Computed values

| Crystal | Space group | System | Method | Mean U by linear response in r2SCAN [eV] | Mean V to the ligands by linear response in r2SCAN [eV] |
|---|---|---|---|---|---|
| TiBa3S5 | I4/mcm | element: Ti | r2SCAN+U+V | 4.76 | 0.72 |